| formula | symmetry | method | remark | energy of formation [eV/atom] |
|---|---|---|---|---|
| AlGa2BN4 | No. 187 | RPA@r2SCAN | - | -0.31 |
| La2Ba2O5 | No. 14 | SCAN | - | -3.38 |
| NbCo2Ag | Fm-3m | RPA@PBEsol | doubtful: it includes the strain energy of another functional's geometry | 0.15 |
| Al4MoNb3 | No. 2 | vdW-DF2 | doubtful: it includes the strain energy of another functional's geometry | -0.14 |